{"compound": "ZrPt₂Si₂", "space_group": "No. 129", "system": "neutral point defect Zr_Pt (5-fold site), 40-atom host supercell, chemical potentials taken from the elemental phases", "method": "r2SCAN meta-GGA", "defect formation enthalpy ΔHf [eV]": 3.5}
{"compound": "CrAlSe3", "space_group": "Cmc21", "system": "sheet, 1 layer", "method": "r2SCAN+rVV10", "ΔEf [eV per atom]": -0.9}
{"compound": "ZrPdIn₂", "space_group": "No. 63", "method": "DFT (PBEsol)", "cell volume per atom [Å^3/atom]": 20}
{"compound": "(010)-oriented TlGeI₃ surface", "space_group": "No. 62", "system": "8.6 Å thick film", "method": "HSE06 hybrid DFT", "surface formation energy [J/m²]": 0.1}
{"compound": "Zr₅RuFe₄", "space_group": "No. 123", "method": "DFT (PBEsol)", "cell volume per atom [Å^3/atom]": 16}
{"compound": "AuGaGeSe4", "space_group": "C2", "method": "r2SCAN meta-GGA", "me* [m_e]": 0.13}
{"compound": "TiNbMo₄Ru₂", "space_group": "No. 166", "method": "HSE12s", "DOS within ~0.2 eV of EF [states/eV per atom]": 0.784}
{"compound": "Ti3TaGa2C2", "space_group": "P3m1", "system": "Si substituting for C (next to 6 Ti), 1 in 8", "method": "r2SCAN+SOC", "substitution energy E_sub [eV]": 3.8}